Calculated properties

Formula, Symmetry, System, Method, "S (900 K, doping 1e+18 cm⁻³) [μV K⁻¹]", "S (900 K, doping 1e+19 cm⁻³) [μV K⁻¹]", "S (900 K, doping 1e+20 cm⁻³) [μV K⁻¹]", "S (900 K, doping 1e+21 cm⁻³) [μV K⁻¹]"
Ge₂SiO₆, "C2/c, #15", positive charge carriers (holes), r2SCAN+SOC, 819, 620, 422, 220